Calculated properties

Formula	Space group	Case	Method	DOS within ~0.4 eV of EF [states/eV per atom]
NbSeS	Cm	-	HSE06+D3(BJ)	0.624
Ti2TaSb	P42/mmc	neutral Ta_Sb center, 32-atom cell	HSE	0.908
ScHfZr6	P-6m2	W_Zr center (site 1 of 2), 1 in 18	HSE12	0.533
Ti2InN MAX phase	-	B_N center, 1 in 8	r²SCAN+SOC	0.498